Computed values

| Compound | Space group | System | lab value | Theory | Result |
|---|---|---|---|---|---|
| Mo3NbZr2 | R-3m, #166 | - | - | PET-MAD-S 1.6 (machine-learned potential) | polycrystalline shear modulus in the Voigt-Reuss-Hill approximation 58.40 GPa; VRH-averaged elastic modulus E 153.1 GPa; elastic modulus C11 212.2 GPa; elastic modulus C12 101.8 GPa; elastic modulus C13 84.52 GPa; elastic modulus C33 249.8 GPa |
| CaRb2Se2O8 | R-3m, #166 | lattice fixed to that of Rb2PbSe2O8 | - | SevenNet-l3i5 (machine-learned potential) | polycrystalline shear modulus in the Voigt-Reuss-Hill approximation 11.38 GPa; VRH-averaged elastic modulus E 29.53 GPa; elastic modulus C11 46.99 GPa; elastic modulus C12 25.78 GPa; elastic modulus C13 9.77 GPa; elastic modulus C33 39.04 GPa |
| InCd2SbO6 | R3, #146 | lattice fixed to that of Mg2InSbO6 | - | SevenNet-0+D3(BJ) (machine-learned potential) | polycrystalline shear modulus in the Voigt-Reuss-Hill approximation 47.19 GPa; VRH-averaged elastic modulus E 133.1 GPa; elastic modulus C11 365.1 GPa; elastic modulus C12 278.2 GPa; elastic modulus C13 214.4 GPa; elastic modulus C33 235.3 GPa |
| Ca7Bi3O2 | I4/mmm | on the lattice of Sr7Bi3O2 | - | MACE-MPA-0 (machine-learned potential) | polycrystalline shear modulus in the Voigt-Reuss-Hill approximation 15.87 GPa; VRH-averaged elastic modulus E 38.52 GPa; elastic modulus C11 40.80 GPa; elastic modulus C12 18.29 GPa; elastic modulus C13 11.52 GPa; elastic modulus C33 38.40 GPa |
| cadmium sulphide | R3m, #160 | - | CdS (P63mc): Young's modulus 45 GPa; CdS (hexagonal, P63mc): shear modulus 15 GPa (polycrystal, 293 K) | GGA-PBEsol | polycrystalline shear modulus in the Voigt-Reuss-Hill approximation 17.46 GPa; VRH-averaged elastic modulus E 47.83 GPa; elastic modulus C11 86.68 GPa; elastic modulus C12 52.27 GPa; elastic modulus C13 44.65 GPa |
| NbW3Si8 | Cmmm, #65 | - | - | MACE-MPA-0 (machine-learned potential) | polycrystalline shear modulus in the Voigt-Reuss-Hill approximation 179.0 GPa; VRH-averaged elastic modulus E 441.0 GPa; Poisson's ratio (Hill) 0.232; polycrystalline longitudinal elastic wave velocity vl 7.656 km/s; isotropic aggregate VS 4.524 km/s; θD from elastic constants 622.8 K |
| BiCa2I | Imma, #74 | - | - | MACE-MPA-0 (machine-learned potential) | polycrystalline shear modulus in the Voigt-Reuss-Hill approximation 15.08 GPa; VRH-averaged elastic modulus E 38.89 GPa; highest Γ-point phonon frequency of the simulation cell 203.5 cm^-1; energy difference ΔE with respect to the R-3m ordered configuration 38.42 meV atom⁻¹; Poisson's ratio (Hill) 0.290; polycrystalline longitudinal elastic wave velocity vl 3.244 km/s |
| LiIn3Sb2Te2 | P-4m2 | - | - | GGA-PBEsol | polycrystalline shear modulus in the Voigt-Reuss-Hill approximation 14.51 GPa; VRH-averaged elastic modulus E 37.91 GPa; elastic modulus C11 63.38 GPa; elastic modulus C12 16.04 GPa; elastic modulus C13 24.84 GPa |
| hcp rubidium | P63/mmc, #194 | - | Rb (Im-3m): longitudinal speed of sound 1.43 km/s (298 K); Rb (bcc, Im-3m): shear modulus 0.91 GPa (298 K, annealed), Young's modulus 2.35 GPa (300 K, annealed), Poisson's ratio 0.3, transverse speed of sound 770 m/s | PET-OMat-S (machine-learned potential) | polycrystalline shear modulus in the Voigt-Reuss-Hill approximation 1.68 GPa; VRH-averaged elastic modulus E 4.23 GPa; structural energy difference ΔE relative to the bcc phase -1.60 meV atom⁻¹; Poisson's ratio (Hill) 0.260; polycrystalline longitudinal elastic wave velocity vl 1.823 km/s; isotropic aggregate VS 1.038 km/s |
| CaUSi4 | C2/c | - | - | SevenNet-0 (machine-learned potential) | polycrystalline shear modulus in the Voigt-Reuss-Hill approximation 25.73 GPa; VRH-averaged elastic modulus E 69.69 GPa; highest Γ-point phonon frequency of the simulation cell 389.9 cm^-1; energy difference ΔE with respect to the Pmma ordered configuration -0.617 meV atom⁻¹; Poisson's ratio (Hill) 0.354; polycrystalline longitudinal elastic wave velocity vl 4.496 km/s |
| In2Cu2PtCoZr2 | P-4m2, #115 | lattice fixed to that of Zr2CoPtCu2Al2 | - | MACE-MPA-0 (machine-learned potential) | polycrystalline shear modulus in the Voigt-Reuss-Hill approximation 58.62 GPa; VRH-averaged elastic modulus E 162.4 GPa; elastic modulus C11 344.9 GPa; elastic modulus C12 135.1 GPa; elastic modulus C13 225.1 GPa; elastic modulus C33 265.8 GPa |
| ordered FeAl1.5Ga0.5 | C2, #5 | lattice fixed to that of Ru2Al3Ga | - | PET-OMat-S (machine-learned potential) | polycrystalline shear modulus in the Voigt-Reuss-Hill approximation 45.10 GPa; VRH-averaged elastic modulus E 111.7 GPa; Poisson's ratio (Hill) 0.238; polycrystalline longitudinal elastic wave velocity vl 5.055 km/s; isotropic aggregate VS 2.964 km/s; θD from elastic constants 404.5 K |
| ordered Zn0.2Hg0.8S0.8Se0.2 | P1, #1 | - | - | PET-OMat-S (machine-learned potential) | polycrystalline shear modulus in the Voigt-Reuss-Hill approximation 18.41 GPa; VRH-averaged elastic modulus E 49.21 GPa; Poisson's ratio (Hill) 0.336; polycrystalline longitudinal elastic wave velocity vl 3.308 km/s; isotropic aggregate VS 1.643 km/s; θD from elastic constants 184.9 K |
| CuPtPO2 | Cmc21, #36 | - | - | MACE-MPA-0 (machine-learned potential) | polycrystalline shear modulus in the Voigt-Reuss-Hill approximation 18.88 GPa; VRH-averaged elastic modulus E 51.59 GPa; Poisson's ratio (Hill) 0.367; polycrystalline longitudinal elastic wave velocity vl 3.456 km/s; isotropic aggregate VS 1.586 km/s; θD from elastic constants 219.6 K |
| FeCoY2CSi2 | Cm, #8 | - | - | PET-OMat-S (machine-learned potential) | polycrystalline shear modulus in the Voigt-Reuss-Hill approximation 78.91 GPa; VRH-averaged elastic modulus E 196.0 GPa; Poisson's ratio (Hill) 0.242; polycrystalline longitudinal elastic wave velocity vl 6.443 km/s; isotropic aggregate VS 3.759 km/s; θD from elastic constants 499.8 K |
| quicklime | - | - | shear modulus 76.1 GPa (lime, ultrasonic), Young's modulus 200 GPa (ceramic), C11 224 GPa (cubic), C12 60 GPa (lime, single crystal, 298 K), C44 81 GPa (NaCl type, single crystal, 298 K, adiabatic) | optPBE-vdW | polycrystalline shear modulus in the Voigt-Reuss-Hill approximation 76.40 GPa; VRH-averaged elastic modulus E 185.4 GPa; elastic modulus C11 213.9 GPa; elastic modulus C12 54.98 GPa; elastic modulus C44 74.40 GPa |
| Ga4FeMn3Co8 | Pm-3m, #221 | - | - | SevenNet-0 (machine-learned potential) | polycrystalline shear modulus in the Voigt-Reuss-Hill approximation 52.79 GPa; VRH-averaged elastic modulus E 144.2 GPa; elastic modulus C11 208.1 GPa; elastic modulus C12 164.0 GPa; elastic modulus C44 93.40 GPa; Poisson's ratio (Hill) 0.366 |
| ZnYAsO | P4/nmm, #129 | - | - | GGA-PBEsol | polycrystalline shear modulus in the Voigt-Reuss-Hill approximation 40.55 GPa; VRH-averaged elastic modulus E 104.5 GPa; elastic modulus C11 194.6 GPa; elastic modulus C12 39.45 GPa; elastic modulus C13 44.22 GPa |
| InNiTlF6 | P312, #149 | - | - | CHGNet 0.3.0 (machine-learned potential) | polycrystalline shear modulus in the Voigt-Reuss-Hill approximation 9.73 GPa; VRH-averaged elastic modulus E 26.61 GPa; elastic modulus C11 59.12 GPa; elastic modulus C12 36.46 GPa; elastic modulus C13 24.37 GPa; elastic modulus C33 33.45 GPa |
| CuFe2Sc3 | P4/mmm, #123 | - | - | MACE-MPA-0 (machine-learned potential) | polycrystalline shear modulus in the Voigt-Reuss-Hill approximation 41.03 GPa; VRH-averaged elastic modulus E 108.0 GPa; elastic modulus C11 176.3 GPa; elastic modulus C12 64.82 GPa; elastic modulus C13 69.63 GPa; elastic modulus C33 127.9 GPa |
| PbFeTeO6 | P-31m, #162 | - | - | PET-OMat-S (machine-learned potential) | polycrystalline shear modulus in the Voigt-Reuss-Hill approximation 15.82 GPa; VRH-averaged elastic modulus E 43.02 GPa; highest Γ-point phonon frequency of the simulation cell 632.5 cm^-1; energy difference ΔE with respect to the P312 ordered configuration 151.8 meV atom⁻¹; Poisson's ratio (Hill) 0.360 |
| Sn2ReMnNd2 | P-4m2, #115 | - | - | PET-OMat-S (machine-learned potential) | polycrystalline shear modulus in the Voigt-Reuss-Hill approximation 30.30 GPa; VRH-averaged elastic modulus E 80.24 GPa; elastic modulus C11 121.5 GPa; elastic modulus C12 50.99 GPa; elastic modulus C13 53.62 GPa; elastic modulus C33 125.3 GPa |
| Mg4ZnS5 | R3m | on the lattice of Mg4ZnSe5 | - | PET-OMAD-S (machine-learned potential) | polycrystalline shear modulus in the Voigt-Reuss-Hill approximation 20.02 GPa; VRH-averaged elastic modulus E 49.67 GPa; elastic modulus C11 62.49 GPa; elastic modulus C12 19.16 GPa; elastic modulus C13 13.83 GPa; elastic modulus C33 68.60 GPa |
| PbCdK2 | Cmcm, #63 | - | - | GGA-PBEsol | polycrystalline shear modulus in the Voigt-Reuss-Hill approximation 8.02 GPa; VRH-averaged elastic modulus E 20.18 GPa; Poisson's ratio (Hill) 0.258; polycrystalline longitudinal elastic wave velocity vl 2.363 km/s; isotropic aggregate VS 1.349 km/s; θD from elastic constants 133.4 K |
| CuRhLa2B2N2 | P-4m2, #115 | - | - | PET-OMat-S (machine-learned potential) | polycrystalline shear modulus in the Voigt-Reuss-Hill approximation 67.01 GPa; VRH-averaged elastic modulus E 174.6 GPa; elastic modulus C11 207.1 GPa; elastic modulus C12 133.3 GPa; elastic modulus C13 97.16 GPa; elastic modulus C33 261.2 GPa |
| PdHf4 | I4/mmm, #139 | - | - | MACE-MPA-0 (machine-learned potential) | polycrystalline shear modulus in the Voigt-Reuss-Hill approximation 43.06 GPa; VRH-averaged elastic modulus E 115.6 GPa; Poisson's ratio (Hill) 0.343; polycrystalline longitudinal elastic wave velocity vl 3.688 km/s; isotropic aggregate VS 1.805 km/s; θD from elastic constants 220.1 K |
| Rb2SeI6 | Fm-3m | - | - | PET-MAD-S 1.6 (machine-learned potential) | polycrystalline shear modulus in the Voigt-Reuss-Hill approximation 5.93 GPa; VRH-averaged elastic modulus E 15.12 GPa; elastic modulus C11 16.83 GPa; elastic modulus C12 8.37 GPa; elastic modulus C44 7.44 GPa; Poisson's ratio (Hill) 0.275 |
| GaFe7N2 | P4/mmm, #123 | - | - | PET-OMat-S (machine-learned potential) | polycrystalline shear modulus in the Voigt-Reuss-Hill approximation 51.13 GPa; VRH-averaged elastic modulus E 136.6 GPa; elastic modulus C11 233.8 GPa; elastic modulus C12 81.89 GPa; elastic modulus C13 90.61 GPa; elastic modulus C33 256.4 GPa |
| C7H5AtO2 | P21 | - | - | PET-MAD-S 1.6+D3(BJ) (machine-learned potential) | polycrystalline shear modulus in the Voigt-Reuss-Hill approximation 5.64 GPa; VRH-averaged elastic modulus E 14.41 GPa; Poisson's ratio (Hill) 0.277 |
| ZnAl2O4 | P-42m | - | ZnAl2O4 (Fd-3m): Young's modulus 230 GPa (ceramic); ZnAl2O4 (gahnite, Fd-3m): shear modulus 95.1 GPa (Voigt-Reuss-Hill average, Brillouin scattering) | MACE-MPA-0 (machine-learned potential) | polycrystalline shear modulus in the Voigt-Reuss-Hill approximation 52.78 GPa; VRH-averaged elastic modulus E 136.7 GPa; elastic modulus C11 159.3 GPa; elastic modulus C12 111.0 GPa; elastic modulus C13 81.36 GPa; elastic modulus C33 144.2 GPa |
| Ni3Ir3W2 | P-6m2, #187 | - | - | SevenNet-l3i5 (machine-learned potential) | polycrystalline shear modulus in the Voigt-Reuss-Hill approximation 102.4 GPa; VRH-averaged elastic modulus E 276.8 GPa; elastic modulus C11 468.9 GPa; elastic modulus C12 241.3 GPa; elastic modulus C13 219.2 GPa; elastic modulus C33 512.1 GPa |
| Ir7Ta | Fm-3m, #225 | - | - | GFN1-xTB (tight binding) | polycrystalline shear modulus in the Voigt-Reuss-Hill approximation 153.1 GPa; VRH-averaged elastic modulus E 377.8 GPa; elastic modulus C11 415.1 GPa; elastic modulus C12 147.8 GPa; elastic modulus C44 167.6 GPa; Poisson's ratio (Hill) 0.234 |